Calculated properties

r2SCAN on r2SCAN+rVV10 geometries run on Mo(110)-(2×1)-O (θ = 1/2, 3-fold hollow sites), surface Mo atom (bonded to 2 O and 10 Mo, and to Cl of the adsorbate; 1.1 Å below the adsorbate-free surface's top heavy atom; one of 2 alike) beside intact adsorbed TaCl5, adsorbed at an areal density of 0.89/nm² (remark: at best metastable, as a reacted form is lower) finished: Bader atomic charge q(Mo) in the electronic ground state = 0.59 e, final-state partial charge on Mo from Bader analysis, including the charge of the core hole = 0.15 e